Computed values

At the PBEsol+D3 level, LiISe3 (P63) shows a calculated band gap of 1.18 eV.
According to PET-OMAD-S (machine-learned potential), Au (gold) (under an applied pressure of 12 GPa) has a Hill shear modulus of 29.75 GPa, a Hill-averaged Young's modulus of 85.48 GPa, a single-crystal elastic constant C11 of 246.6 GPa, a single-crystal elastic constant C12 of 213.5 GPa, a single-crystal elastic constant C44 of 44.05 GPa and a VRH Poisson's ratio of 0.437. In experiments on Au (Fm-3m) at ambient pressure, the Poisson's ratio is 0.42 (hard drawn). In experiments on Au (cubic, Fm-3m) at ambient pressure, the C44 is 42.4 GPa (298 K). In experiments on Au (fcc, Fm-3m) at ambient pressure, the shear modulus is 27 GPa, the Young's modulus is 80 GPa (293 K), the C11 is 186 GPa (single crystal, 298 K) and the C12 is 157 GPa.